First-principles data

According to r2SCAN+rVV10, the reaction SiH2CH3* + H* → SiH2* + CH4(g) (elimination from an adsorbed fragment; the group's CH3 leaves with the other site's H) at two bonded surface atoms (Ge-SiH2CH3 and Ge-H) on otherwise H-covered Ge(110) (1.36 nm² cell) (remark: other bonds change too) has a difference in zero-point energy between the separated products and the reactant state (products minus reactant) of 0.02 eV.